Calculated properties

Compound	Space group	Case	Functional	Remark	Result
Ca3STe2	P-3m1	-	AM05	-	elastic constant C13 29.39 GPa; elastic constant C33 74.19 GPa; elastic constant C44 35.71 GPa; Poisson's ratio (Hill average) 0.234; longitudinal speed of sound in a polycrystal 4.544 km/s; transverse speed of sound in a polycrystal 2.677 km/s
Ga2Pt4ScTa	P-6m2	-	HSE	-	volume 17 Å³ per atom
CsNa2Se4Ta	I-42m	-	AM05	-	elastic Debye temperature 131.4 K
GePdTi	Pnma	-1.5% (100) biaxial strain	TPSS	-	reflectance at 589 nm 54.44 %; refractive index at 589 nm 3.349; extinction coefficient at 589 nm 3.239; refractive index at 193 nm 1.588; extinction coefficient at 193 nm 2.021
Ag2AuCu5	Amm2	-	GGA-PBEsol	doubtful: two programs disagree under PBEsol	refractive index at 193 nm 1.223
Co6NiPt	P-6m2	-	GGA-PBEsol	-	formation energy 0.0 eV per atom
Hg3Pb3S4Te2	P3m1	-	HSE	-	calculated band gap 0.2 eV
CsLaSTe	R3m	-	WC	-	calculated band gap 1.6 eV
ZrV6Mn2	C2/m	-	r²SCAN	-	volume 13 Å³ per atom
Ag3BiGa2Se6	C2/m	keeping the Ag3InGa2Se6 lattice	GGA-PBEsol	-	density of states within about 0.4 eV of the Fermi level 0.214 states/eV per atom
AuSbSn	F-43m	-	DFT-LDA	doubtful: it includes the strain energy of another functional's geometry	energy relative to the P-43m structure 2.31 meV/atom
Ta2Nb2CN3	Cm	-3% uniaxial strain along [100]	MN12-L	-	calculated band gap 0.0 eV